Calculated properties

With DD-r²SCAN, we obtain for a defect pair of an As-for-Si substitution and a C-for-O substitution in alpha-quartz SiO2 (P3221, #154) (spin-polarized, total moment 0 μB at charge state -1 and 1 μB at charge state -2, not the lowest-energy structure but a metastable one at charge state -1) (remark: it has rearranged away from the named sites; one charge is never the lowest (negative U); the pair isn't bound at some charges; from an extrapolated curve; such values missed their lab check) a lattice relaxation energy in charge state -2, starting from the relaxed structure of charge state -1 of 3.24 eV and a HR factor, q = -2, starting at the q = -1 geometry of 96.
With r²SCAN, we obtain for a defect pair of a Sc-for-Hf substitution and the O vacancy in ordered Hf0.5Zr0.5O2 (Pc, #7) (at an O site coordinated by 2 Hf and 2 Zr (mean distance 2.19 Å), magnetic moment 1 μB in charge state 0 and 0 μB in charge state -1, metastable configuration in charge state 0) (remark: such values missed their lab check) a lattice relaxation energy in charge state 0, starting from the relaxed structure of charge state -1 of 0.86 eV, a HR factor, q = 0, starting at the q = -1 geometry of 23, a ħω_eff, charge state q = 0, along the 0/-1 configuration coordinate of 30 meV, a lattice relaxation energy in charge state -1, starting from the relaxed structure of charge state 0 of 0.81 eV, a HR factor, q = -1, starting at the q = 0 geometry of 21 and a ħω_eff, charge state q = -1, along the 0/-1 configuration coordinate of 30 meV.
Calculations on a defect pair of an Y-for-Hf substitution and H at an interstitial site in monoclinic HfO2 (P21/c, #14) (spin state with total moment 0 μB for defect charge 0 and 1 μB for defect charge -1) with HSE06 (remark: one charge is never the lowest (negative U); from an extrapolated curve; such values missed their lab check) yield a lattice relaxation energy in charge state -1, starting from the relaxed structure of charge state 0 of 0.78 eV and a HR factor, q = -1, starting at the q = 0 geometry of 20.